DFT results

Calculations on a C atom (in a molecule with no bond to the surface; bonded to 3 H and Si; one of 3 alike) of intact adsorbed trimethyl(pyrrolidino)silane on am-SiO₂ with a surface OH concentration of 4.1 per nm² (0.69 nm⁻² coverage) with r²SCAN on r²SCAN+rVV10 geometries (remark: one small patch, and a learned potential made the glass; the surface is metastable, as it has a lower form; at best metastable, as a reacted form is lower) yield a Bader charge on C in the ground state of -0.75 e, a q_Bader(C) with the core hole (hole charge included) of -1.40 e, a ΔN_Bader of the adsorbate (core-hole state minus ground state, overestimates charge transfer) of 0.05 and an initial-state C 1s CLS range over like atoms (max − min) of 0.32 eV.